First-principles data

Q: What does r²SCAN give for cubic Ba1 O6 Sn1 Sr1 Zr1 [No. 216] (remark: has imaginary modes)?
A: The wavenumber of the most imaginary phonon mode is -112 cm-1 and the maximum phonon frequency is 807 cm-1.

Task: estimate the r²SCAN result for monoclinic Cu1 F1 Se1 [No. 10] (remark: has imaginary modes).
Answer: wavenumber of the most imaginary phonon mode -201 cm-1 and maximum phonon frequency 393 cm-1

Q: What does r2SCAN+U+rVV10 give for tetragonal Cl3 O1 W1 [No. 136] (remark: has imaginary modes)?
A: The wavenumber of the most imaginary phonon mode is -77 cm-1, the maximum phonon frequency is 952 cm-1 and the highest LO phonon frequency at Γ is 839 cm-1.

Q: What does r²SCAN give for CuAl2-type Cr2B (remark: has imaginary modes)?
A: The wavenumber of the most imaginary phonon mode is -58 cm-1 and the maximum phonon frequency is 671 cm-1.

Q: What does r²SCAN give for MnCrNbTe4 [Cm] (remark: has imaginary modes)?
A: The wavenumber of the most imaginary phonon mode is -51 cm-1.

Q: What does r²SCAN give for orthorhombic O6 Rh3 Sc1 [No. 65] (remark: has imaginary modes)?
A: The wavenumber of the most imaginary phonon mode is -160 cm-1.

Q: What does r²SCAN give for rhombohedral Ba3 In4 O9 [No. 155] (remark: has imaginary modes)?
A: The wavenumber of the most imaginary phonon mode is -35 cm-1, the maximum phonon frequency is 678 cm-1 and the highest LO phonon frequency at Γ is 678 cm-1.

Q: What does r²SCAN give for BaAg2HfF8 [P2/m] (remark: has imaginary modes)?
A: The wavenumber of the most imaginary phonon mode is -72 cm-1 and the maximum phonon frequency is 578 cm-1.

Task: estimate the r²SCAN result for cubic Ce1 Ir2 [No. 227] (remark: has imaginary modes).
Answer: wavenumber of the most imaginary phonon mode -13 cm-1 and maximum phonon frequency 217 cm-1

Task: estimate the r²SCAN result for high-temperature Ru2Ge3 (remark: has imaginary modes).
Answer: wavenumber of the most imaginary phonon mode -17 cm-1, maximum phonon frequency 351 cm-1 and highest LO phonon frequency at Γ 351 cm-1

Task: estimate the r²SCAN result for orthorhombic La1 N2 O1 Ta1 [No. 69] (remark: has imaginary modes).
Answer: wavenumber of the most imaginary phonon mode -206 cm-1 and maximum phonon frequency 920 cm-1

Q: What does r2SCAN+rVV10 give for monoclinic C4H14Li2O12P4 [No. 15] (remark: has imaginary modes)?
A: The wavenumber of the most imaginary phonon mode is -567 cm-1, the maximum phonon frequency is 3415 cm-1 and the highest LO phonon frequency at Γ is 3414 cm-1.